Simulation summary

At the r2SCAN meta-GGA level, Pa2Mo [I4/mmm] shows a net magnetic moment μ of 0.00 μ_B/atom.